First-principles data

MS-PBEl predicts that GaO (Immm) has a computed minimum vertical band gap of 1.929 eV.
r2SCAN predicts that ordered ZrPtGe0.5Sn0.5 (R3m) (remark: without LO-TO splitting) has a maximum zone-center phonon frequency (no LO-TO splitting) of 233 cm⁻¹.